| formula | space group | system | functional | remark | result |
|---|---|---|---|---|---|
| single Au atom on unsupported 1H-phase MoSe2 monolayer with a Mo vacancy and three of the Se atoms bonded to it also missing, cut from the upper face | - | - | r2SCAN+rVV10 | this method missed its lab check | binding energy at the most stable site, relative to the free atom (positive = bound) 3.67 eV; energy at the top of the pass-through barrier, relative to the atom far from the sheet -3.20 eV; most favorable site energy measured from bulk gold 0.15 eV; energy relative to bulk Au at the transition state for passing through 0.62 eV; energy at the global minimum site vs. adatom on the pristine sheet -2.63 eV; energy relative to an adatom on the pristine sheet at the transition state for passing through -2.16 eV |
| isolated W atom on substrate-free 1H-WS2 single layer with a same-side S vacancy pair on nearest-neighbour sites of the upper face | - | - | r2SCAN+rVV10 | this method missed its lab check | binding energy at the most stable site, relative to the free atom (positive = bound) 5.37 eV; energy at the top of the pass-through barrier, relative to the atom far from the sheet -2.00 eV; most favorable site energy measured from bulk tungsten 2.99 eV; energy relative to bulk W at the transition state for passing through 6.36 eV; energy at the global minimum site vs. adatom on the pristine sheet -3.94 eV; energy relative to an adatom on the pristine sheet at the transition state for passing through -0.58 eV |
| Ru | P63/mmc | N-N pair (interstitial N), 96-site supercell, 2.58 Å apart, sharing 3 host neighbours, each N beside 6 Ru | r2SCAN | not checked against measurements | binding energy Eb (positive values indicate an attractive interaction) -0.287 eV |
| isolated Cu atom on a suspended pristine 1H-MoS2 monolayer | - | - | HSE06+rVV10 on r2SCAN+rVV10 geometries | the same calculation in r2SCAN+rVV10 missed its lab check | binding energy at the most stable site, relative to the free atom (positive = bound) 1.37 eV; energy at the top of the pass-through barrier, relative to the atom far from the sheet 2.72 eV |
| one Au atom on free-standing monolayer h-BN with a single B vacancy, at 6% biaxial tension | - | - | HSE06+rVV10 on r2SCAN+rVV10 geometries | the same calculation in r2SCAN+rVV10 missed its lab check | binding energy at the most stable site, relative to the free atom (positive = bound) 4.42 eV; energy at the top of the pass-through barrier, relative to the atom far from the sheet -4.02 eV; energy at the global minimum site vs. adatom on the pristine sheet -4.00 eV; energy relative to an adatom on the pristine sheet at the transition state for passing through -3.59 eV |
| Na adatom on free-standing 1L 1H-WS2 with one top-face S atom exchanged for O | - | - | RPBE on r2SCAN+rVV10 geometries | the same calculation in r2SCAN+rVV10 missed its lab check | binding energy at the most stable site, relative to the free atom (positive = bound) 0.72 eV; energy at the top of the pass-through barrier, relative to the atom far from the sheet 7.81 eV; energy at the global minimum site vs. adatom on the pristine sheet -0.31 eV; energy relative to an adatom on the pristine sheet at the transition state for passing through 8.22 eV |
| one Ca atom on free-standing monolayer h-BN with a four-atom hole (one N and its three neighbours) | - | - | HSE06+rVV10 on r2SCAN+rVV10 geometries | the same calculation in r2SCAN+rVV10 missed its lab check | binding energy at the most stable site, relative to the free atom (positive = bound) 8.50 eV; energy at the global minimum site vs. adatom on the pristine sheet -8.28 eV |
| one Cr atom on free-standing graphene with a six-atom hole (one ring) whose 6 rim atoms are replaced by N | - | - | rev-vdW-DF2 on r2SCAN+rVV10 geometries | the same calculation in r2SCAN+rVV10 missed its lab check | binding energy at the most stable site, relative to the free atom (positive = bound) 4.48 eV; energy at the global minimum site vs. adatom on the pristine sheet -4.07 eV |
| lone magnesium atom on a free-standing one-layer 1T-PtSe2 membrane with one missing Se atom in the top face | - | - | r2SCAN+rVV10 | this method missed its lab check | binding energy at the most stable site, relative to the free atom (positive = bound) 2.77 eV; energy at the top of the pass-through barrier, relative to the atom far from the sheet -1.27 eV; most favorable site energy measured from bulk magnesium -0.96 eV; energy relative to bulk Mg at the transition state for passing through 0.54 eV; energy at the global minimum site vs. adatom on the pristine sheet -1.80 eV; energy relative to an adatom on the pristine sheet at the transition state for passing through -0.29 eV |
| Cu (copper) | Fm-3m | Mo_Cu–Cl_Cu defect pair, 108-site supercell, pair separation 4.56 Å, lattice-site separation 4.37 Å, 2 common host neighbors | r2SCAN | this method missed its lab check on indium's pairs in Cu and Ag | binding energy Eb (positive values indicate an attractive interaction) 0.103 eV |
| single Mn atom on free-standing graphene with a mono-H-terminated divacancy (4 rim atoms, one H each) | - | - | HSE06+rVV10 on r2SCAN+rVV10 geometries | the same calculation in r2SCAN+rVV10 missed its lab check | binding energy at the most stable site, relative to the free atom (positive = bound) 0.44 eV; energy at the top of the pass-through barrier, relative to the atom far from the sheet 0.61 eV; energy at the global minimum site vs. adatom on the pristine sheet -0.41 eV; energy relative to an adatom on the pristine sheet at the transition state for passing through 0.64 eV |
| lone copper atom on a free-standing one-layer 1T-SnS2 membrane with one missing S atom in the top face | - | - | RPBE on r2SCAN+rVV10 geometries | the same calculation in r2SCAN+rVV10 missed its lab check | binding energy at the most stable site, relative to the free atom (positive = bound) 2.99 eV; energy at the top of the pass-through barrier, relative to the atom far from the sheet -1.00 eV; energy at the global minimum site vs. adatom on the pristine sheet -0.78 eV; energy relative to an adatom on the pristine sheet at the transition state for passing through 1.22 eV |
| one Au atom on suspended graphene bearing a triple-vacancy defect | - | - | rev-vdW-DF2 on r2SCAN+rVV10 geometries | the same calculation in r2SCAN+rVV10 missed its lab check | binding energy at the most stable site, relative to the free atom (positive = bound) 4.31 eV; energy at the global minimum site vs. adatom on the pristine sheet -3.94 eV |
| one Ir atom adsorbed on 6% biaxially tensile-strained free-standing pristine monolayer h-BN | - | - | rev-vdW-DF2 on r2SCAN+rVV10 geometries | the same calculation in r2SCAN+rVV10 missed its lab check | binding energy at the most stable site, relative to the free atom (positive = bound) 1.74 eV; energy at the top of the pass-through barrier, relative to the atom far from the sheet 0.56 eV |
| Zn adatom on free-standing 1L 1H-MoS2 with one top-face S atom exchanged for O | - | - | HSE06+rVV10 on r2SCAN+rVV10 geometries | the same calculation in r2SCAN+rVV10 missed its lab check | binding energy at the most stable site, relative to the free atom (positive = bound) 0.35 eV; energy at the top of the pass-through barrier, relative to the atom far from the sheet 4.53 eV; energy at the global minimum site vs. adatom on the pristine sheet -0.14 eV; energy relative to an adatom on the pristine sheet at the transition state for passing through 4.74 eV |
| one Y atom on free-standing graphene with a six-atom hole (one ring) whose 6 rim atoms each carry one H | - | - | RPBE on r2SCAN+rVV10 geometries | the same calculation in r2SCAN+rVV10 missed its lab check | binding energy at the most stable site, relative to the free atom (positive = bound) 1.51 eV; energy at the top of the pass-through barrier, relative to the atom far from the sheet -0.39 eV; energy at the global minimum site vs. adatom on the pristine sheet -0.56 eV; energy relative to an adatom on the pristine sheet at the transition state for passing through 0.56 eV |
| single Cu atom on freestanding 1H-TaS2 monolayer with an S divacancy formed by removing the top and bottom S atoms of one column | - | - | RPBE on rev-vdW-DF2 geometries | the same calculation in r2SCAN+rVV10 missed its lab check | binding energy at the most stable site, relative to the free atom (positive = bound) 2.89 eV; energy at the top of the pass-through barrier, relative to the atom far from the sheet -1.68 eV; energy at the global minimum site vs. adatom on the pristine sheet -0.44 eV; energy relative to an adatom on the pristine sheet at the transition state for passing through 0.77 eV |
| one Sc atom on free-standing pristine monolayer 1T-TiS2 | - | - | r2SCAN+rVV10 | this method missed its lab check | binding energy at the most stable site, relative to the free atom (positive = bound) 6.17 eV; energy at the top of the pass-through barrier, relative to the atom far from the sheet -3.40 eV; most favorable site energy measured from bulk scandium -1.98 eV; energy relative to bulk Sc at the transition state for passing through 0.79 eV |
| lone lithium atom on a free-standing one-layer 1H-WSe2 membrane with a small pore of two neighbouring missing Se columns | - | - | r2SCAN+rVV10 | this method missed its lab check | binding energy at the most stable site, relative to the free atom (positive = bound) 2.62 eV; energy at the top of the pass-through barrier, relative to the atom far from the sheet -1.35 eV; most favorable site energy measured from bulk lithium -1.00 eV; energy relative to bulk Li at the transition state for passing through 0.27 eV; energy at the global minimum site vs. adatom on the pristine sheet -1.42 eV; energy relative to an adatom on the pristine sheet at the transition state for passing through -0.15 eV |
| single Zn adatom on a free-standing h-BN monolayer containing a divacancy | - | - | HSE06+rVV10 on r2SCAN+rVV10 geometries | the same calculation in r2SCAN+rVV10 missed its lab check | binding energy at the most stable site, relative to the free atom (positive = bound) 5.58 eV; energy at the global minimum site vs. adatom on the pristine sheet -5.44 eV |
| one Ti atom on free-standing monolayer 1H-MoS2 with two S vacancies, one in each face and as close as they can be | - | - | HSE06+rVV10 on r2SCAN+rVV10 geometries | the same calculation in r2SCAN+rVV10 missed its lab check | binding energy at the most stable site, relative to the free atom (positive = bound) 4.86 eV; energy at the top of the pass-through barrier, relative to the atom far from the sheet -1.12 eV; energy at the global minimum site vs. adatom on the pristine sheet -2.64 eV; energy relative to an adatom on the pristine sheet at the transition state for passing through 1.10 eV |
| single Sb atom on unsupported 1H-phase WS2 monolayer with a W vacancy and three of the S atoms bonded to it also missing, cut from the upper face | - | - | r2SCAN+rVV10 | this method missed its lab check | binding energy at the most stable site, relative to the free atom (positive = bound) 2.52 eV; energy at the top of the pass-through barrier, relative to the atom far from the sheet -1.09 eV; most favorable site energy measured from bulk antimony 0.27 eV; energy relative to bulk Sb at the transition state for passing through 1.70 eV; energy at the global minimum site vs. adatom on the pristine sheet -2.28 eV; energy relative to an adatom on the pristine sheet at the transition state for passing through -0.86 eV |
| single Ti atom on free-standing monolayer 1H-MoSe2 with a V_MoSe6 vacancy complex (one Mo and its six Se neighbours missing) | - | - | RPBE on r2SCAN+rVV10 geometries | the same calculation in r2SCAN+rVV10 missed its lab check; the empty opening is metastable | binding energy at the most stable site, relative to the free atom (positive = bound) 7.15 eV; energy at the global minimum site vs. adatom on the pristine sheet -5.56 eV |
| single Na atom on free-standing monolayer 1H-WSe2 with a V_WSe6 vacancy complex (one W and its six Se neighbours missing) | - | - | HSE06+rVV10 on r2SCAN+rVV10 geometries | the same calculation in r2SCAN+rVV10 missed its lab check; the empty opening is metastable | binding energy at the most stable site, relative to the free atom (positive = bound) 3.12 eV; energy at the top of the pass-through barrier, relative to the atom far from the sheet -2.91 eV; energy at the global minimum site vs. adatom on the pristine sheet -2.39 eV; energy relative to an adatom on the pristine sheet at the transition state for passing through -2.18 eV |